Calculations on Mg2 Sc3 (P4/mmm) with DFT-r2SCAN yield an imaginary part of the dielectric constant due to interband transitions at 3 eV of 6.8 and an imaginary part of the dielectric constant due to interband transitions at 5 eV of 6.7.